Simulation summary

* ScCoC2 in Amm2: MACE-MPA-0 (machine-learned potential) (remark: without LO-TO splitting) highest phonon wavenumber at q = 0 (without LO–TO splitting) 1210 1/cm
* Mg2ZnAl in P21/m, P21/m order with 100% unlike pairs: DFT (PBEsol) density of states within about 0.4 eV of the Fermi energy 0.346 states/eV per atom, E − E(Amm2 ordering) 1.350 meV atom⁻¹